Within r²SCAN, a (12-1)-oriented surface of monoclinic MnPd (space group P21/c) is found to have a work function of 4.3 eV. rhombohedral La2Co15Ni2 (space group R-3m) was studied in r²SCAN, where its magnetic moment equals 1.4 μB/atom. The (021) surface of FeCoNi4 (space group Pmmm) was studied in r²SCAN, where its work function equals 4.7 eV. Within r²SCAN, triclinic VMn4FeC2 (space group P-1) is found to have a largest atomic moment of 3.10 μB, a magnetisation of 0.21 T and a size of the spin polarisation at Fermi level of 15 %. Sc2SiTe5 (space group P2/m) was studied in r2SCAN+rVV10, where its volume equals 31 Å³/atom. orthorhombic IrCdIn (space group Pmmm) was studied in r2SCAN+rVV10, where its volume equals 21 Å³/atom. monoclinic CuTiO3 (space group Cc) was studied in r2SCAN+U, where its largest atomic moment equals 0.70 μB, its magnetisation equals 0.00 T and its lead of parallel spins over the best other order equals -3 meV per magnetic atom. rhombohedral Co3Cu5 (space group R-3m) (double counting: fixed, bands: r2scan, kelvin: 600) was studied in r2SCAN+DMFT at 600 K with a fixed double counting, where its magnetic ions' share of the states at the poorer edge of the gap by DMFT, taken as 0 if there is no gap or a wide band sets it equals 0.00 %. Within r²SCAN, rhombohedral La2Mg3Ge3 (space group R-3m) is found to have a computed band gap of 0.0 eV. rhombohedral Fe2Co2Ge (space group R-3m) was studied in r²SCAN, where its largest atomic moment equals 2.85 μB, its magnetisation equals 1.72 T, its size of the spin polarisation at Fermi level equals 24 % and its lead of parallel spins over the best other order equals 133 meV per magnetic atom. hexagonal Ti7Ge (space group P-6m2) was studied in r²SCAN, where its largest atomic moment equals 0.61 μB, its magnetisation equals 0.00 T and its size of the spin polarisation at Fermi level equals 0.00 %. NdRu2O5 (space group Pnma) was studied in r²SCAN (remark: 4f levels left out), where its computed band gap equals 0.0 eV. cubic KLaFe12O20 (space group F23) was studied in r2SCAN+U, by a search for non-collinear orders, where its net moment with spins free to turn equals 0.00 μB per formula unit. Be2AsP3 (space group Imm2) was studied in HSE, where its computed band gap equals 0.2 eV. Within r²SCAN, monoclinic Ag2CdGeO4 (space group Pc) is found to have a volume of 15 Å³/atom. Within r²SCAN, a (010)-oriented surface of monoclinic K10MgSc8GeS20 (space group P2) is found to have a surface energy of 0.3 J/m2. Within HSE06, with r2SCAN's spin-orbit correction, Bi2Mg9Te6 (space group C2) (light: 520, lifetime: 1, gap: HSE06, bands: semilocal) is found to have a computed band gap in the cell of 1.68 eV. Within r²SCAN, trigonal SrZr2O5 (space group P-3) is found to have a volume of 14 Å³/atom. monoclinic Fe3TaSe5 (space group P21/m) was studied in r2SCAN+rVV10, where its largest atomic moment equals 3.07 μB, its magnetisation equals 0.00 T, its size of the spin polarisation at Fermi level equals 0.00 % and its lead of parallel spins over the best other order equals -215 meV per magnetic atom. Within r2SCAN+rVV10, monoclinic SnCF8 (space group P21/c) is found to have a magnetic moment of 0.0 μB/atom. Within r²SCAN, tetragonal LiGaSi2As4 (space group I-4) is found to have a computed band gap of 1.1 eV. triclinic CuZr2MoN4 (space group P1) was studied in r²SCAN, where its density equals 6.69 g/cm³, its energy above competing phases equals 87 meV/atom, its cohesive energy equals 6.14 eV/atom and its states at Fermi level equals 0.11 per eV per atom. Within r²SCAN, NiInGe (space group R-3m) is found to have a formation energy of -0.2 eV/atom. orthorhombic MgAlBO4 (space group Pnma) was studied in diffusion Monte Carlo on cohesion (with LDA's fixed nodes), where its cohesive energy by diffusion Monte Carlo equals 6.26 eV per atom.